DFT results

Si0.96875Ge0.03125/Si0.78125Ge0.21875 on Si(110)
functional: HSE06 with spin–orbit coupling
electron barrier from the first layer into the second: 0.0489 eV
hole barrier from the first layer into the second: -0.205 eV
computed first layer's gap: 1.09 eV
computed second layer's gap: 0.938 eV

hexagonal AuSn(0001) on a hafnium oxide (010) (Pbca) substrate
functional: r2SCAN+rVV10
shortest distance across: 2.11 Å
interface dipole: -0.305 eV

orthorhombic ruthenium diboride (100)/rhombohedral alumina(0001)
functional: r2SCAN+rVV10 with HSE06 band edges
remark: this method failed a lab check: a barrier's change between two metals on one substrate
electron barrier: 4.65 eV
hole barrier: 3.54 eV

orthorhombic zinc monoantimonide (010)/orthorhombic OsAs2(001)
functional: r2SCAN+rVV10 with HSE06 band edges
valence offset (film less substrate): 0.375 eV

body-centered tetragonal indium(110) on a cubic Laves phase YPt2(111) substrate, fit 4
functional: r2SCAN+rVV10
work of separation: 2.25 J/m²
shortest distance across: 2.67 Å
contact potential: -0.883 eV

cubic vanadium dihydride (110) on a 2H-AgAlO2(10-10) substrate
functional: r2SCAN+rVV10
shortest distance across: 1.91 Å
interface dipole: -0.798 eV

fcc platinum(100) on a monoclinic titanium monoxide (001) substrate, fit 3
functional: r2SCAN+rVV10
work of separation: 4.63 J/m²
shortest distance across: 2.36 Å
contact potential: 2.94 eV

rutile iridium oxide (100) on a spinel magnesium scandium sulfide (110) substrate
functional: r2SCAN+rVV10
shortest distance across: 1.94 Å
interface dipole: -0.0391 eV

tetragonal lanthanum oxyfluoride (100) on a cubic gallium arsenide (110) substrate
functional: r2SCAN+rVV10
work of separation: 1.28 J/m²
shortest distance across: 1.94 Å
interface dipole: -2.84 eV

Ti8N5 (P-4m2), (201) surface
functional: r²SCAN
surface energy: 2.22 J/m2

α-MoGe2(001) on an orthorhombic Cu2SnTe3(010) substrate
functional: r2SCAN+rVV10
work of separation: 1.82 J/m²
shortest distance across: 2.36 Å
contact potential: -0.240 eV

WNaO3 (Pm-3m)
functional: r²SCAN
remark: the crystal is unstable
energy given off on taking up solid Mg: 2.89 eV per Mg atom

tetragonal Hf3Te2(001) on a cubic TiPtGe(100) substrate
functional: r2SCAN+rVV10
remark: this method failed a lab check: work of separation
work of separation: 1.10 J/m²

wolframite-type nickel tungstate (120) on an orthorhombic GeAsSe(001) substrate
functional: r2SCAN+rVV10
work of separation: 0.378 J/m²
shortest distance across: 2.68 Å
interface dipole: 0.913 eV

iridium(111)/gallium oxide (010) (β-gallia type)
functional: r2SCAN+rVV10
remark: this method failed a lab check: a work of adhesion's change between two substrates
work of separation: 2.12 J/m²
work of adhesion (at most twice the metal's surface energy): 2.12 J/m²
contact angle: 106 degrees

rhombohedral strontium cyanamide (01-12)/tetragonal PZT 50/50 (110) [perovskite (100)]
functional: r2SCAN+rVV10 with HSE06 band edges
valence offset (film less substrate): -0.0850 eV